[HSE06 on r2SCAN geometries] Cl-doped In₂O₃ (Ia-3, 9.5×10²⁰ cm⁻³, 2.08% of O sites substituted), neutral dopants in a periodic supercell, undoped r2SCAN lattice parameters, without SOC (remark: not checked against measurements): band velocity relative to the undoped band's (corrected for the array's band folding, at the Fermi surface) = 1.01, spectral weight kept by the unfolded band (at the Fermi surface) = 98 %, share of the band on Cl (at the Fermi surface) = 1.0 %, share of the band on the replaced atom before doping (at the Fermi surface) = 1.0 %